{"formula": "Ba2CeO6Rh", "sg": "Fm-3m, #225", "xc": "r2SCAN meta-GGA", "Js [T]": 0.078, "spin polarization at the Fermi level [%]": -100}
{"formula": "Au4InTi", "sg": "Pmmm, #47", "xc": "r2SCAN meta-GGA", "Js [T]": 0.088, "spin polarization at the Fermi level [%]": 29}
{"formula": "Co7Ge6Hf4", "sg": "Im-3m, #229", "xc": "r2SCAN meta-GGA", "Js [T]": 0.049, "spin polarization at the Fermi level [%]": 95}
{"formula": "BaCoO5Yb2", "sg": "Pnma, #62", "xc": "r²SCAN+U", "Js [T]": 0.29}
{"formula": "Ag3F8Si", "sg": "C222, #21", "xc": "r2SCAN meta-GGA", "Js [T]": 0.059, "spin polarization at the Fermi level [%]": -98}
{"formula": "Co4Ga", "sg": "P-1, #2", "xc": "r2SCAN meta-GGA", "Js [T]": 1.38, "spin polarization at the Fermi level [%]": -57}
{"formula": "Ba3KO6Rh", "sg": "R-3c, #167", "xc": "r2SCAN meta-GGA", "Js [T]": 0.13}
{"formula": "Na6PuO6", "sg": "R-3", "xc": "r²SCAN+U", "Js [T]": 0.13}
{"formula": "Cs2F7Np2O4P", "sg": "P2_1/c, #14", "xc": "r²SCAN+U", "Js [T]": 0.27}
{"formula": "Eu6O12Te", "sg": "R-3, #148", "xc": "r2SCAN meta-GGA", "Js [T]": 1.53}
{"formula": "Fe3Ga", "sg": "Pm-3n, #223", "xc": "r2SCAN meta-GGA", "Js [T]": 1.79, "spin polarization at the Fermi level [%]": -29}
{"formula": "Na2PaSe4Sn", "sg": "P2/m, #10", "xc": "r²SCAN+rVV10", "Js [T]": 0.055}